- NbW2 in I4/mmm, neutral H interstitial, under -1.6% of biaxial strain in the (001) plane, 27-atom cell, Nb-rich: GGA-PBE E_f 0.22 eV
- BiSbTe₃ in P2/m, #10: LDA (remark: doubtful: the gap is so narrow that the bands may be crossed or inverted) theoretical band gap E_g 0.07 eV
- Co₂Ge₂La in I4/mmm, #139, (101) surface, 3.8 Å film: r²SCAN theoretical band gap E_g 0.00 eV
- lanthanum tritelluride (LaTe₃) in Cmcm, #63, freestanding sheet, 1 layer: SevenNet-l3i5 (machine-learned potential) (remark: doubtful: it includes the strain energy of another functional's geometry) formation enthalpy -1.09 eV/atom
- ordered In₀.₂₅Ga₀.₇₅Se in P3m1, #156, Zn atom occupying an In lattice site, 1 in 4: LDA (remark: doubtful: it includes the strain energy of another functional's geometry) energy of substitution 0.52 eV
- O₈Si₃Ti in P2/m, #10, neutral Si-site vacancy (site 1 of 2), 48-atom cell: GGA-PBEsol average outward breathing displacement of the defect's nearest neighbours 0.138 Å, greatest distance moved by any host atom 0.171 Å
- H₂Mg₄O₅ in P-3m1, #164, freestanding sheet, 2 layers: LDA directionally averaged hole effective mass (harmonic mean) 0.763 m₀
- GeSiTi in Fdd2, #43, (100) surface, 3.7 Å film: r²SCAN average DOS within approximately ±0.4 eV of the Fermi level 0.627 states/eV per atom
- BInP₂ in R3m, #160, neutral B-on-P antisite (3-fold site), 28-atom cell: LDA average outward breathing displacement of the defect's nearest neighbours -0.227 Å, greatest distance moved by any host atom 0.378 Å
- RhSi₃Th in I4mm, #107, neutral Si-on-Rh antisite, 25-atom cell, from the pure elements: r2SCAN+SOC (remark: doubtful: it includes the strain energy of another functional's geometry) E_f 4.27 eV
- InAlN2 in Cm: PBE0 theoretical maximum bandgap in the neighbourhood of the Fermi energy 2.967 eV, theoretical energy gap between occupied and unoccupied states 2.967 eV; vs lab value: Al0.5In0.5N (alloy, wurtzite, P63mc): optical gap = 2.56 eV (film, sputtered on sapphire, degenerate n-type 10^20-10^21 cm-3, Burstein-Moss shifted)
- Mo₃S₄Se₂ in Cm, #8: LDA directionally averaged hole effective mass (harmonic mean) 0.747 m₀
- Ce3ZrO8 in Pm-3m: SevenNet-l3i5 (machine-learned potential) B_0 188 GPa
- cobalt aluminide (CoAl) in R-3m, #166: GGA-PBEsol cell volume per atom 12.0 Å³ per atom
- ordered Hf₀.₅Zr₀.₅SO in Cmmm, #65: GGA-PBE formation enthalpy -2.34 eV/atom
- NiAs-type CuSn, (10-10) surface, 3.6 Å film: GGA-PBEsol average DOS within approximately ±0.2 eV of the Fermi level 0.506 states/eV per atom